am-SiO<sub>2</sub> with a surface OH concentration of 4.1 per nm², surface O atom (bonded to Si, and to Si of the adsorbate; 0.4 Å below the adsorbate-free surface's top heavy atom) beside the adsorbed product of the step O-Si(OMe)3* + H2O → O-Si(OH)(OMe)2* + MeOH (earlier: Si(OMe)4 binds at O-H and loses OMe as MeOH), adsorption density 0.69 nm⁻² by r2SCAN+rVV10 (remark: one small patch, and a learned potential made the glass; the surface is metastable, as it has a lower form; the product may have lower forms) -> bond length O-Si 1.61 Å, bond length O-Si (to the adsorbate) 1.64 Å
the reaction Al(Me-amd)(CH3)2* → Al(CH3)2* + Me-amd* on Al/Ru-terminated RuAl(110), Me-amd: N,N'-dimethylacetamidinate by harmonic transition-state theory on r2SCAN+rVV10//rev-vdW-DF2 (remark: the same calculation in rev-vdW-DF2 missed its lab check on barriers; the slab's lower magnetic state isn't used; further bonds break past the saddle) -> log10 of the forward rate constant in s⁻¹ (200 °C) 10.6, log10 of the forward rate constant in s⁻¹ (300 °C) 11.0, log10 of the forward rate constant in s⁻¹ (400 °C) 11.3, log10 of the backward rate constant in s⁻¹ (300 °C, per site at unit coverages) 8.7, log10 of the reaction probability per collision from the gas (300 °C) 0.0
copper [Fm-3m, no. 225], pair of substitutional Zr and F atoms on the Cu sublattice, 108 sites, pair separation 4.24 Å, site-to-site distance 3.57 Å, zero shared host neighbours by r2SCAN meta-GGA -> shortest F-Cu distance 2.20 Å, displacement of F off the lattice site 0.64 Å
SiHF<sub>3</sub>(a) → SiHF<sub>2</sub>(a) + F(a) on Ti<sub>5</sub>Si<sub>3</sub>(0001)-Si/Ti by harmonic transition-state theory on RPBE//rev-vdW-DF2 (remark: the program warned about an electronic state; the barrier may be too low, as DFT didn't follow the whole path; it probably has a faster way to split) -> log10 of the forward rate constant in s⁻¹ (200 °C) 11.1, log10 of the forward rate constant in s⁻¹ (300 °C) 11.4, log10 of the forward rate constant in s⁻¹ (400 °C) 11.7, log10 of the backward rate constant in s⁻¹ (300 °C, per site at unit coverages) 2.6, log10 of the reaction probability per collision from the gas (300 °C) 0.0
quicklime [Fm-3m, no. 225], pure shear stress on the (001) plane in the [110] direction by HSE06 on r2SCAN geometries (remark: the same calculation in r2SCAN missed its lab check) -> ideal shear strength (estimated at r2SCAN's peak strain) 13.8 GPa
a-In–Ga–Zn–O with cation ratio In:Ga:Zn = 1:1:4, Zn atom (bonded to 4 O; 3.89 Å from the defect) at an O vacancy (charge +2; the missing O was bonded to 4 Zn; nearest metals Zn at 1.9 Å, Zn at 2.0 Å, Zn at 2.2 Å, Zn at 2.5 Å and Zn at 3.4 Å) by r2SCAN meta-GGA (remark: such values missed their lab check; a learned potential made the glass; includes a lasting rearrangement of the glass) -> quadrupole coupling C_Q of ⁶⁷Zn 11.6 MHz, field-gradient asymmetry η 0.73
rhodium silicide [Pnma, no. 62], vacancy-mediated migration of platinum, Rh-site species + V_Rh pair, cell setting b < a < c, chemical-potential range cut off by elemental precipitation or spontaneous vacancies, stability against other compounds not imposed by RPBE on r2SCAN geometries (remark: the same calculation in r2SCAN missed its lab check; diffusion in real samples may be far faster) -> activation energy of diffusion with equilibrium vacancies (Rh-rich) 5.26 eV, activation energy of diffusion with equilibrium vacancies (Si-rich) 3.68 eV
rhombohedral LAO, pair made of the aluminum vacancy and hydrogen at an interstitial site (V<sub>Al</sub>–H<sub>i</sub>), q = -2 by r2SCAN meta-GGA -> Bader charge of La (mean over 4 atoms 3.4 Å from the defect's centre) 2.14 e, Bader charge of Al (one atom 3.9 Å from the defect's centre) 2.51 e, Bader charge of Al (one atom 4.3 Å from the defect's centre) 2.51 e
amorphous form of Ga<sub>2</sub>O<sub>3</sub>, O atom (bonded to 4 Ga; 2.42 Å from the defect) at interstitial H (charge -1; as a hydroxyl; nearest metals Ga at 2.3 Å, Ga at 2.5 Å, Ga at 2.7 Å, Ga at 2.8 Å and Ga at 3.0 Å) by r2SCAN meta-GGA (remark: not checked against measurements; a learned potential made the glass; metals trap two of the electrons; includes a lasting rearrangement of the glass; without the cell's charged background, about 0.2 eV higher per unit of positive charge; with the core hole its sign may differ) -> initial-state O 1s binding-energy shift (relative to its element's mean in the defect-free film) -0.37 eV, initial-state O 1s binding-energy shift (relative to the same atom without the defect) -0.01 eV
α-aluminum oxide [R-3c, no. 167], pair made of a calcium-on-aluminum substitution and copper at an interstitial site (Ca<sub>Al</sub>–Cu<sub>i</sub>), charge -1, spin 1/2, about C3 symmetry, nucleus: O with 4 Al at 1.83 to 2.02 Å, 4.82 Å from the atom with the most spin, mean of 3 alike by HSE06 hybrid DFT (remark: this charge is never the stable one) -> isotropic ¹⁷O hyperfine coupling a -5.75 MHz, axial ¹⁷O hyperfine coupling b (A∥ = a + 2b) -0.30 MHz, quadrupole coupling eQVzz/h of ¹⁷O 2.13 MHz, field-gradient asymmetry η 0.18, net spin on the atom (in its Voronoi cell) 0.002 electrons, net s spin on the atom (in its PAW sphere) 0.001 electrons
ReAl<sub>6</sub> [Cmcm, no. 63], chlorine at an interstitial site (Cl<sub>i</sub>) by RPBE (remark: not checked against measurements; a lower pair with a displaced host atom isn't counted; a host atom left its site as it relaxed) -> formation energy relative to that of Cl's most stable site (extreme Al-rich limit, where a native defect costs no energy) 0.80 eV, formation energy relative to that of Cl's most stable site (extreme Re-rich limit, where a native defect costs no energy) 0.00 eV, formation energy relative to that of Cl's most stable site (chemical potentials midway between their two extremes) 0.00 eV
amorphous GaZnO_x (Ga/Zn = 1/5), O atom (neighbours Ga at 1.88 Å (which has 4 O), Zn at 1.99 Å (4 O), Zn at 2.00 Å (4 O), Zn at 2.08 Å (5 O)), pristine structure from quench run 5, 1 eV line broadening, absolute energy scale set by the measured peak of ZnO by r2SCAN with a full core hole (remark: such values missed their lab check; a learned potential made the glass) -> onset of the O K-edge absorption (where the cross-section reaches 0.25 Mb) 532.74 eV, centroid of the O K-edge absorption (over 528 to 548 eV) 538.71 eV, peak energy of the O K-edge absorption (1st of 3 peaks) 535.2 eV, peak energy of the O K-edge absorption (2nd of 3 peaks) 537.6 eV, peak energy of the O K-edge absorption (3rd of 3 peaks) 543.9 eV
low-k OSG Si-O scission by 2 HF (aqueous, cluster model Si(CH<sub>3</sub>)<sub>2</sub>(OH)-OSiH<sub>3</sub>), 3 additional explicit water molecules, 1 M preassociated etchant, direct pathway without an adduct, not the lowest pathway found by PBE0-D3(BJ)/SMD//B3LYP-D4 (remark: this method missed its lab check) -> Gibbs energy barrier at 25 °C (largest rise from the reactants or any minimum reached first) 82.6 kJ/mol
surface reaction Ir(CH<sub>2</sub>CHCH<sub>2</sub>)(CO)<sub>3</sub>_ads → Ir(CH<sub>2</sub>CHCH)(CO)<sub>3</sub>_ads + H_ads on Ir(211) with 7.7 × 10¹⁴ cm⁻² of preadsorbed O, periodic surface cell of 1.82 square nanometres by RPBE//rev-vdW-DF2 (remark: an adsorbed state may be short-lived; it may split as it lands; a lower path, on which other bonds change too, may exist; the path may rise further; only an estimate, as no saddle converged; the reactant is unbound in this method, so this means little) -> activation barrier from the adsorbed reactant 1.07 eV
wurtzite GaN [P63mc], Fe on Ga's site next to O on N's site, charge +1, spin 5/2, about Cs symmetry, nucleus: Ga with 4 N at 1.94 to 1.95 Å, 3.2 Å from the atom with the most spin by DD-PBE0 on HSE06 geometries -> quadrupole coupling eQVzz/h of ⁶⁹Ga -3.83 MHz, net spin on the atom (in its Voronoi cell) 0.013 electrons
short-circuited metal-ferroelectric-metal capacitor with (001)-oriented Pca21 HfO<sub>2</sub> and NiSi<sub>2</sub>(110) electrodes, 8 cation planes thick, fluorite-type NiSi2 strained to fit the film, abrupt single-domain model, polarization counted from cubic fluorite, polarized from bottom to top, with one O moved from the film's outermost layer into the electrode at the top interface, one per 79 Å², neutral cell, planes counted from the interface that the polarization points away from by r2SCAN+rVV10 (remark: not checked against measurements) -> out-of-plane polar cation-anion offset in cation plane 2 0.33 Å, out-of-plane polar cation-anion offset in cation plane 3 0.34 Å, out-of-plane polar cation-anion offset in cation plane 4 0.34 Å, out-of-plane polar cation-anion offset in cation plane 5 0.35 Å, out-of-plane polar cation-anion offset in cation plane 6 0.36 Å, out-of-plane polar cation-anion offset in cation plane 7 0.36 Å
amorphous GaZnO_x (Ga/Zn = 1/2), Zn atom (with a share of the trapped electrons; neighbours O at 1.93, 2.04 and 2.05 Å; nearest metal Zn at 2.48 Å; 4.13 Å from the defect) at interstitial H (charge -1; as a hydroxyl; nearest metals Zn at 2.3 Å, Zn at 2.4 Å, Zn at 2.6 Å, Zn at 2.7 Å and Ga at 3.0 Å) by r2SCAN meta-GGA (remark: a learned potential made the glass; metals trap two of the electrons, and in HSE06 such forms are almost never as stable as charge +1; includes a lasting rearrangement of the glass) -> gain of s electrons in the atom's sphere (relative to the same atom without the defect) 0.07
otherwise H-covered Si(110), band of the Ge-H stretch of GeH bonded to Ge and two Si (one mode per cell) at the reacting site after the step PH3(g) → PH2* + H* (at two bonded surface atoms (bare Ge and bare Ge)), 1.3 nm² cell by rev-vdW-DF2 (remark: the product may have lower forms) -> harmonic wavenumber 1972 cm-1
ZB gallium arsenide, scandium-on-gallium substitution (Sc<sub>Ga</sub>), charge 0, atom: As with 3 Ga at 2.44 Å and 1 Sc at 2.60 Å, 2.6 Å from the defect by PBEsol ΔSCF on r2SCAN geometries (remark: such values missed their lab check; one k-point can split like atoms by about 0.3 eV) -> core-level As 3d binding-energy shift (relative to the perfect crystal) -0.31 eV
baddeleyite (zirconium dioxide), pair made of an aluminum-on-zirconium substitution and an yttrium-on-zirconium substitution (Al<sub>Zr</sub>–Y<sub>Zr</sub>), charge -1, spin 1/2, about C1 symmetry, nucleus: O with 1 Al at 1.89 Å, 1 Zr at 2.17 Å and 1 Y at 2.57 Å, with the most spin by DD-PBE0 on HSE06 geometries (remark: this charge is never the stable one) -> isotropic ¹⁷O hyperfine coupling a -52.6 MHz, axial ¹⁷O hyperfine coupling b (A∥ = a + 2b) -87.2 MHz, quadrupole coupling eQVzz/h of ¹⁷O -9.35 MHz, net spin on the atom (in its Voronoi cell) 0.558 electrons
amorphous In-Ga-Zn oxide (In:Ga:Zn = 2:1:3), O atom (bonded to 2 In and 2 Zn; 3.31 Å from the defect) at an O vacancy (charge 0; the missing O was bonded to 3 In and 1 Zn; nearest metals In at 1.9 Å, Zn at 2.3 Å, In at 2.4 Å, In at 2.5 Å and Zn at 2.8 Å) by HSE06 on r2SCAN geometries (remark: such values missed their lab check; a learned potential made the glass; it may ionize in a larger cell) -> quadrupole coupling C_Q of ¹⁷O -2.42 MHz
cobalt disilicide [Fm-3m, no. 225], Zr on Si's site near Si on Co's site by GGA-PBEsol (remark: not checked against measurements) -> formation energy relative to that of off-center Zr on Co's site -0.27 eV
TaCl<sub>4</sub> on Al<sub>3</sub>Ta(110) with Al termination and an I precoverage of 4.3 per nm², periodic surface cell of 1.4 square nanometres by rev-vdW-DF2 (remark: this method missed its lab check on clean surfaces; the layer rearranges into a higher form than its reference, and a lower one may exist; an adsorbed state may be short-lived; the program warned about an electronic state) -> change in adsorption energy from the clean surface (positive if weaker) 1.75 eV
an O vacancy near the interface of nitrided SiO2 on the polar faces of 4H-SiC, 0.4 Å into the amorphous SiO2 from interface 1, the Si face, (0001), of 4H-SiC against nitrided SiO2, total charge 0, reaction: Si-Si + HF → Si-F + H-Si by HISS (remark: one path at one site in one model; may include a change elsewhere in the stack; not checked against measurements) -> forward barrier 1.18 eV, reverse barrier 2.70 eV, reaction energy (final less initial state) -1.53 eV